According to r²SCAN+rVV10, a single Ta adatom on Mo(110) under 3% of biaxial compression (remark: this method missed its lab check on metal adatoms) has an adatom adsorption energy E_ads (gas-phase atom as zero, negative if bound) of -6.969 eV.